First-principles data

Q: What does DFT-PBEsol give for the Ag₂PdF₄(010) surface [No. 14] (4.4 Å thick film)?
A: The mean nearest-neighbour distance is 2.031 angstrom, the distance between the top and bottom atomic planes of the slab is 2.798 angstrom and the closest atom–atom distance is 1.949 angstrom.

Q: What does vdW-DF-cx give for C_P (next to 6 Ti) in ordered Hf₀.₂₅Ti₀.₇₅As₀.₅P₀.₅ [No. 156] (1 in every 8 substituted)?
A: The DOS within ~0.4 eV of E_F is 0.404 states/eV per atom.

Task: estimate the DFT-HSE06 result for V_Hg× in HgGa₂S₂Se₂ [No. 1] (35 atoms/cell).
Answer: computed widest band gap in the vicinity of the Fermi level 2.112 eV and computed energy separation between the highest filled and lowest empty states 2.112 eV

Task: estimate the r2SCAN+D3(BJ) result for a two-dimensional structure of TiVSnS₆ [No. 146] (2 layers thick).
Answer: DOS within ~0.2 eV of E_F 0.322 states/eV per atom

Q: What does r2SCAN+SOC give for V_Si× (site 7 of 8) in Pt₅Ni₃Si₈ [No. 6] (32 atoms/cell)?
A: The DOS within ~0.4 eV of E_F is 0.254 states/eV per atom.

Q: What does DFT-PBEsol give for MgY₂Ni₉ [No. 160]?
A: The bulk elastic modulus is 152 GPa.

Task: estimate the DFT-PBEsol result for CdPb₅S₆ [No. 12] (remark: doubtful).
Answer: average high-frequency dielectric constant 15.83 and polarization-averaged long-wavelength refractive index 3.979

Q: What does HSE12 give for the Ag₂CdGeS₄(100) surface [No. 121] (5.6 Å thick film)?
A: The CBM depth below vacuum is 4.21 eV.